First-principles data

Formula & Space group & Method & Result \\
\hline
Ca$_{2}$Ir$_{4}$Ga$_{3}$Sn & P-4m2, tetragonal & DFT (r2SCAN) & interband ε2 (3 eV) 9.8; interband ε2 (5 eV) 5.2 \\
YAu2Si2 & I4/mmm & DFT (r2SCAN) & reflectance (450 nm) 51 %; reflectance (550 nm) 50 %; reflectance (633 nm) 47 %; reflectance (650 nm) 47 % \\
NaTl2SbO6 & R3 & r²SCAN with spin–orbit coupling & valence spin splitting 12 meV; valence spin splitting coefficient α 0.07 eV Å; conduction spin splitting 0.00 meV; conduction spin splitting coefficient α 0.11 eV Å \\
CuMnSn$_{2}$Te$_{5}$ & Cmc2$_{1}$, orthorhombic & r²SCAN+rVV10 & mean Bader basin volume (Cu) 15.4 Å³; mean Bader basin volume (Mn) 12.9 Å³; mean Bader basin volume (Sn) 25.4 Å³; mean Bader basin volume (Te) 34.7 Å³ \\
Y$_{6}$SnSb$_{5}$ & C2/m, monoclinic & r²SCAN+rVV10 & unscreened plasma energy of free electrons 2.77 eV; lowest plasmon 14.84 eV; sunlight absorbed by an opaque piece 60 %; daylight through a 10 nm film 44 %; width of hyperbolic range 0.00 eV; mean interband ε2 from 800 to 2500 nm 16 \\
La$_{2}$Rh$_{4}$GaAs$_{3}$ & P-4m2, tetragonal & DFT (r2SCAN) & computed band gap 0.0 eV \\
NaFeNbSe$_{3}$ & P2$_{1}$/m, monoclinic & DFT (r2SCAN) & shear modulus 24.2 GPa; Young's modulus 61.0 GPa; Poisson ratio 0.26; density 5.38 g/cm³; hydrostatic bulk modulus 39.0 GPa; universal anisotropy index 2.5 \\
Ti$_{4}$Fe$_{5}$Zn & P4/mmm, tetragonal & DFT (r2SCAN) & absorption of a small sphere in water (400 to 700 nm) 13 μm²/μm³; absorption of a small sphere in water (700 to 1350 nm) 6.5 μm²/μm³ \\
CrFeAs4 & P2/m & DFT (r2SCAN) & field gradient Vzz (Cr) -3.51 ×10²¹ V/m²; field gradient's asymmetry (Cr) 0.14; quadrupole coupling size (Cr) 12.7 MHz; highest NQR line (Cr) 6.39 MHz; field gradient Vzz (Fe) -9.55 ×10²¹ V/m²; field gradient's asymmetry (Fe) 0.91 \\
Nb$_{4}$ZnC$_{3}$ & P6$_{3}$/mmc, hexagonal & DFT (r2SCAN) & volume 13 Å³ per atom \\
La$_{2}$Mg$_{4}$FeRh & Amm2, orthorhombic & DFT (r2SCAN) & mean Bader basin volume (La) 27.2 Å³; mean Bader basin volume (Mg) 12.4 Å³; mean Bader basin volume (Fe) 40.9 Å³; mean Bader basin volume (Rh) 42.5 Å³ \\
Ba(O2)3 & C2/c & r²SCAN shifted to the HSE06 gap & refractive index at long wavelengths 2.73; electronic permittivity 7.43; refractive index at 589 nm 1.18; birefringence at long wavelengths 1.707; birefringence at 589 nm 0.563; onset of direct absorption at 1 per μm 0.67 eV \\